First-principles data

According to r2SCAN+rVV10, orthorhombic K₃AlSb₂ (space group #72) has a me*[001] of 0.43 m_e, an a-axis electron effective mass of 0.50 m_e and an effective electron mass in the b direction of 0.60 m_e.
At the r2SCAN meta-GGA level, orthorhombic HfZr₂IrAg₂Al₃ (space group #38) shows a rigidity modulus of 59.5 GPa, a Young modulus of 156 GPa, a Poisson's ratio ν of 0.31, a density of 8.64 g/cc, a bulk modulus of 136 GPa and a universal elastic anisotropy index of 0.70.